AM05 gives NbRu₂ (Immm, #71) a volume of 14.7 Å³/atom.